Computed values

Task: estimate the DFT (PBEsol) result for the (11-20) B$_2$PSb surface in #156 (6.9 Å film).
Answer: calculated bandgap energy 0.49 eV

Q: What does DFT-LDA give for SiGeN2O in P21?
A: The V/N is 12.6 Å³ per atom.